First-principles data

Crystal; Symmetry; System; measured; Theory; Result
SrIn2P2; P21/m, No. 11; -; -; r2SCAN+rVV10; "bulk over shear modulus 1.56; longitudinal sound speed 4.31 km/s; transverse sound speed 2.54 km/s; mean sound speed 2.81 km/s; Debye temperature 283 K; minimum lattice thermal conductivity 0.60 W/(m K)"
Mg4ZrAg; P4/mmm, No. 123; -; -; r²SCAN; resistivity times mean free path along worst axis 39.5 ×10⁻¹⁶ Ω m²
CdInSnS4; Imma, No. 74; -; -; HSE; calculated band gap 0.00 eV
Au4AlSn5; C2/m; -; -; r²SCAN; "electrons per atom (filled shells, Sn 5p) 2.4; band centre from the Fermi level (filled shells, Sn 5p) -3.17 eV"
Sc7SbS5; Cmcm, No. 63; -; -; r²SCAN; "electrons per atom (filled shells, S 3p) 4.8; band centre from the Fermi level (filled shells, S 3p) -5.52 eV"
Ti2FeSb; P21/m, No. 11; 121Sb Mössbauer parameters; -; r²SCAN; "isomer shift against InSb (Sb) 2.39 mm/s; quadrupole coupling (Sb) -4.13 mm/s; field gradient Vzz (Sb) 9.43 ×10²¹ V/m²; field gradient's asymmetry (Sb) 0.15"
La5Ni2Bi; I4/mcm, No. 140; -; -; r²SCAN; "resistivity times mean free path along worst axis 35.2 ×10⁻¹⁶ Ω m²; spin polarisation of current 2 %"
CsGdS2; R-3m, No. 166; -; -; HSE; calculated band gap 3.04 eV
La2Te2S; Ibam, No. 72; -; -; r2SCAN with spin–orbit coupling; "valence spin splitting 0.00 meV; valence spin splitting coefficient α 0.00 eV Å; conduction spin splitting 0.00 meV; conduction spin splitting coefficient α 0.00 eV Å"
La2RhPt7P; Amm2; -; -; r²SCAN; "elastic constant (C11) 297 GPa; elastic constant (C12) 130 GPa; elastic constant (C13) 130 GPa; elastic constant (C22) 234 GPa; elastic constant (C23) 140 GPa; elastic constant (C33) 265 GPa"
K3Tm2YSe6; C2/m, No. 12; -; -; r2SCAN+rVV10; volume 27.9 Å³/atom
Zr3Ag; Pm-3n, No. 223; -; -; r²SCAN; "colour CIELAB (L*) 85; colour CIELAB (a*) 0.00; colour CIELAB (b*) 5; colour CIELAB (C*) 5"
C4H12N2O13Sr2; P-1, No. 2; -; -; r2SCAN+rVV10; volume 10.5 Å³/atom
Bi3InTe4; I4/mmm, No. 139; -; -; r2SCAN+rVV10; "absorption of a small sphere in water (400 to 700 nm) 12 μm²/μm³; absorption of a small sphere in water (700 to 1350 nm) 2.1 μm²/μm³"
51R-SiC; -; -; SiC (phase not stated): band gap 2.9 eV; GW (G0W0@r2SCAN); calculated band gap 3.31 eV
Ca3SiO5; Cm; -; -; r2SCAN shifted to the HSE06 gap; "onset of direct absorption at 1 per μm 5.65 eV; calculated onset above band gap 0.18 eV; onset of direct absorption at 10 per μm 6.88 eV; direct absorption at 589 nm 0.00 per μm; efficiency of an ideal solar cell 0.5 μm thick by direct absorption 0.0 %"